Formula  Space group  System  Theory  Remark  Result
Sr2HfBiO6 (010)  P2_1/c, #14  8.9 Å thick  HSE06  doubtful: a missing or small moment may come from starting with too little spin, or none  average DOS within approximately ±0.2 eV of the Fermi level 0.183 states/eV per atom
MgNi4P2  R-3m, #166  -  LDA  -  average DOS within approximately ±0.2 eV of the Fermi level 0.565 states/eV per atom
Ni5GeS2  I4/mmm, #139  -  LDA (VWN)  -  average DOS within approximately ±0.2 eV of the Fermi level 0.624 states/eV per atom
Ba2Zn2Al  C2/m, #12  -  vdW-DF2  -  average DOS within approximately ±0.2 eV of the Fermi level 0.863 states/eV per atom
Ba2Pt2In  C2/c, #15  -  HSE06  -  average DOS within approximately ±0.2 eV of the Fermi level 0.291 states/eV per atom
SrNi4In2 (101)  I4/mcm, #140  5.5 Å thick  HSE06  -  average DOS within approximately ±0.2 eV of the Fermi level 0.363 states/eV per atom
Mn2Ga5  -  film, in (100) orientation,, around 9 angstroms thick, outermost gallium swapped out for aluminum  GGA-PBEsol  -  average DOS within approximately ±0.2 eV of the Fermi level 0.508 states/eV per atom; spin polarization near the Fermi level -32.08 %; maximum local spin moment 2.792 Bohr magnetons
Sr2MgPt2Sn3  Cm  (010) surface, 4.4 Å film  HSE06  -  average DOS within approximately ±0.2 eV of the Fermi level 0.447 states/eV per atom